{"compound": "Sn7Mn8La21C12", "space_group": "Fm-3m", "system": "Mössbauer signal from 119Sn nuclei", "method": "r²SCAN", "mean isomer shift δ with respect to CaSnO3 or SnO2 [mm/s]": 1.86}
{"compound": "PaPdCsSe3", "space_group": "P21/m", "method": "r2SCAN+rVV10", "per-atom electron population of the occupied Cs(5p) states": 6.0, "DOS-weighted average of E − E_F over occupied Cs 5p states [eV]": -9.44, "per-atom electron population of the occupied Pd(4d) states": 9.2, "DOS-weighted average of E − E_F over occupied Pd 4d states [eV]": -2.81, "per-atom electron population of the occupied Pa(6d) states": 2.8, "per-atom electron population of the occupied Pa(5f) states": 1.6}